crystal & case & method & remark & result \\
\hline
one added water molecule (whole or as two hydroxyls) in amorphous Ga-Zn oxide (Ga:Zn = 1:2) & at a site beside a void where it rests at charge 0 as two hydroxyls, with O bonded to Ga at 1.90 Å, Zn at 2.03 Å, Zn at 2.44 Å, and O bonded to Zn at 1.99 Å, Zn at 2.05 Å, Zn at 2.36 Å, Fermi level at the conduction band minimum, against water vapour & r2SCAN & a learned potential made the glass; not checked against measurements, and a related check on crystals missed; without dispersion; one site in one model & ΔEf (charge 0) -0.90 eV \\
CH2CHC adsorbed on Si/Ti-terminated Ti5Si3(0001) & - & RPBE//rev-vdW-DF2 & the same calculation in rev-vdW-DF2 missed its lab check; the program warned about an electronic state & formation energy w.r.t. CH4(g) + H2(g) 3.23 eV \\
SiHCH2CHCH2 on the Ni/Si-terminated NiSi(010) surface (b < a < c setting) & - & r2SCAN+rVV10//rev-vdW-DF2 & the same calculation in rev-vdW-DF2 missed its lab check & formation energy w.r.t. CH4(g) + SiH4(g) + H2(g) 0.71 eV \\
RhOCp adsorbed on Rh(100) & - & optB88-vdW//rev-vdW-DF2 & the same calculation in rev-vdW-DF2 missed its lab check; a bond is so stretched that an adsorbate may be little more than its pieces & formation energy ΔEf with respect to solid rhodium and gaseous CH4, H2O and H2 4.61 eV \\